First-principles data

Formula, Space group, System, Functional, Remark, top zone-centre optical mode [cm⁻¹]
rock-salt TiC, -, -, PBEsol, without LO-TO splitting, 541
orthorhombic Ca2 Mg1 S3, Immm, -, PET-OMAD-S (machine-learned potential), without LO-TO splitting, 277
orthorhombic In1 K1 Se1, Cmcm, on the lattice of KAuSe, PBEsol, without LO-TO splitting, 221
orthorhombic Al1 Sc3 Si2, Immm, -, optPBE-vdW, without LO-TO splitting, 358
Ga3As2Sb, P3m1, -, PBEsol, without LO-TO splitting, 256
rhombohedral Cu3 S3 Ta1 Te1, R3m, -, PET-MAD-S 1.6 (machine-learned potential), without LO-TO splitting, 418
orthorhombic ordered CdS0.25Te0.75, Amm2, -, PBEsol, without LO-TO splitting, 242
cubic Ni2 Pb1 Ti1, Fm-3m, -, optB88-vdW, without LO-TO splitting, 174